Simulation summary

Task: estimate the BEEF-vdW result for Pt substituting for Ni in TiCoNiCu [Pmmm] (1 in 8) (remark: doubtful: it includes the strain energy of another functional's geometry).
Answer: substitution energy -0.60 eV

Q: What does HSE06+D3(BJ) give for a Se dopant on a S site (next to 1 Zn) in Zn2In2S5 [R3m, rhombohedral] (substituted fraction x = 1/20) (remark: doubtful: it includes the strain energy of another functional's geometry)?
A: The substitution energy is 0.38 eV.

Q: What does DFT (r2SCAN) give for the (100) surface of Li5CuO4 [C2/m] (4.5 Å film)?
A: The specific surface energy is 1.68 J/m².

Task: estimate the HISS result for a Se dopant on a Cl site in Cs2NaIrCl6 [P-3m1, trigonal] (substituted fraction x = 1/18).
Answer: theoretical E_LUMO − E_HOMO 1.966 eV, total spin moment per cell 1 μ_B and max. atomic spin moment m_s 0.487 μ_B